Computed values

r2SCAN+rVV10 predicts that the reaction O-H* + O-InCl2* → (O)2InCl* + HCl (later ligand exchange; following O-H* + InCl3 → O-InCl2* + HCl; the grafted In is bonded to one O and one OH of the surface) on a-SiO2 slab with a surface OH concentration of 4.1 per nm² (computational cell spanning 1.45 nm^2) (remark: one patch of a glass that a learned potential made; the saddle may be that of another motion) has a change in the cell's outward dipole (at the transition state, from the surface before the step) of 0.52 e Å.